Formula & Symmetry & System & Method & Remark & Result \\
\hline
SrCaAl2Si2N6 & P1 & electrons & r2SCAN with spin–orbit coupling & - & thermopower S with 1e+18 carriers/cm³ at 900 K -738 uV/K; thermopower S with 1e+19 carriers/cm³ at 900 K -540 uV/K; thermopower S with 1e+20 carriers/cm³ at 900 K -343 uV/K; thermopower S with 1e+21 carriers/cm³ at 900 K -160 uV/K \\
NaPdPS4 & I4/mcm, tetragonal & positive charge carriers (holes) & HSE06 with spin–orbit coupling & - & thermopower S with 1e+18 carriers/cm³ at 900 K 695 uV/K; thermopower S with 1e+19 carriers/cm³ at 900 K 497 uV/K; thermopower S with 1e+20 carriers/cm³ at 900 K 303 uV/K; thermopower S with 1e+21 carriers/cm³ at 900 K 133 uV/K \\
La3AgSiS7 & P6_3, hexagonal & positive charge carriers (holes) & r2SCAN with spin–orbit coupling & - & thermopower S with 1e+18 carriers/cm³ at 900 K 759 uV/K; thermopower S with 1e+19 carriers/cm³ at 900 K 561 uV/K; thermopower S with 1e+20 carriers/cm³ at 900 K 363 uV/K; thermopower S with 1e+21 carriers/cm³ at 900 K 171 uV/K \\
K2S3 & Cmc2_1, orthorhombic & mobile electrons & r2SCAN with spin–orbit coupling & - & thermopower S with 1e+18 carriers/cm³ at 900 K -640 uV/K; thermopower S with 1e+19 carriers/cm³ at 900 K -442 uV/K; thermopower S with 1e+20 carriers/cm³ at 900 K -249 uV/K; thermopower S with 1e+21 carriers/cm³ at 900 K -82 uV/K \\
In2Se2S & C2/m, monoclinic & positive charge carriers (holes) & r2SCAN with spin–orbit coupling & - & thermopower S with 1e+18 carriers/cm³ at 900 K 763 uV/K; thermopower S with 1e+19 carriers/cm³ at 900 K 565 uV/K; thermopower S with 1e+20 carriers/cm³ at 900 K 367 uV/K; thermopower S with 1e+21 carriers/cm³ at 900 K 173 uV/K \\
PdSe6Br2 & P-1 & holes & HSE06 with spin–orbit coupling & - & thermopower S with 1e+18 carriers/cm³ at 900 K 703 uV/K; thermopower S with 1e+19 carriers/cm³ at 900 K 506 uV/K; thermopower S with 1e+20 carriers/cm³ at 900 K 311 uV/K; thermopower S with 1e+21 carriers/cm³ at 900 K 133 uV/K \\
chalcopyrite MgGeAs2 & - & positive charge carriers (holes) & HSE06 with spin–orbit coupling & - & thermopower S with 1e+18 carriers/cm³ at 900 K 632 uV/K; thermopower S with 1e+19 carriers/cm³ at 900 K 436 uV/K; thermopower S with 1e+20 carriers/cm³ at 900 K 257 uV/K; thermopower S with 1e+21 carriers/cm³ at 900 K 117 uV/K \\
NbNiAs & Pnma, orthorhombic & positive charge carriers (holes) & r2SCAN with spin–orbit coupling & The undoped crystal's own electrons and holes change the coefficient by 10 μV/K or more up to 10²¹ per cm³ at 300 K, up to 10²¹ at 600 K and up to 10²¹ at 900 K, and the second set's often at heavier doping and lower temperature too. Those values, of which some even have their sign reversed, hang on the overlap, and on giving electrons and holes the same relaxation time. r2SCAN can close a real gap. HSE06 gives these bands no gap & thermopower S with 1e+18 carriers/cm³ at 900 K -2 uV/K; thermopower S with 1e+19 carriers/cm³ at 900 K -2 uV/K; thermopower S with 1e+20 carriers/cm³ at 900 K 1 uV/K; thermopower S with 1e+21 carriers/cm³ at 900 K 25 uV/K \\
GeAs2 & Pbam, orthorhombic & mobile electrons & r2SCAN with spin–orbit coupling & The undoped crystal's own electrons and holes change the coefficient by 10 μV/K or more up to 10¹⁸ per cm³ at 900 K, and the second set's often at heavier doping and lower temperature too. Those values hang on the gap, and on giving electrons and holes the same relaxation time. r2SCAN usually makes a gap too narrow. HSE06 gives these bands a gap of 1.24 eV & thermopower S with 1e+18 carriers/cm³ at 900 K -599 uV/K; thermopower S with 1e+19 carriers/cm³ at 900 K -446 uV/K; thermopower S with 1e+20 carriers/cm³ at 900 K -264 uV/K; thermopower S with 1e+21 carriers/cm³ at 900 K -118 uV/K \\
sulvanite Cu3NbTe4 & P-43m & electrons & HSE06 with spin–orbit coupling & - & thermopower S with 1e+18 carriers/cm³ at 900 K -739 uV/K; thermopower S with 1e+19 carriers/cm³ at 900 K -544 uV/K; thermopower S with 1e+20 carriers/cm³ at 900 K -347 uV/K; thermopower S with 1e+21 carriers/cm³ at 900 K -161 uV/K \\
YAuTe2 & Amm2, orthorhombic & positive charge carriers (holes) & r2SCAN with spin–orbit coupling & The undoped crystal's own electrons and holes change the coefficient by 10 μV/K or more up to 10²¹ per cm³ at 300 K, up to 10²¹ at 600 K and up to 10²¹ at 900 K, and the second set's often at heavier doping and lower temperature too. Those values, of which some even have their sign reversed, hang on the overlap, and on giving electrons and holes the same relaxation time. r2SCAN can close a real gap. HSE06 gives these bands no gap & thermopower S with 1e+18 carriers/cm³ at 900 K -4 uV/K; thermopower S with 1e+19 carriers/cm³ at 900 K -4 uV/K; thermopower S with 1e+20 carriers/cm³ at 900 K -4 uV/K; thermopower S with 1e+21 carriers/cm³ at 900 K -7 uV/K \\
GaSiTe & R-3m, rhombohedral & positive charge carriers (holes) & HSE06 with spin–orbit coupling & - & thermopower S with 1e+18 carriers/cm³ at 900 K 504 uV/K; thermopower S with 1e+19 carriers/cm³ at 900 K 315 uV/K; thermopower S with 1e+20 carriers/cm³ at 900 K 142 uV/K \\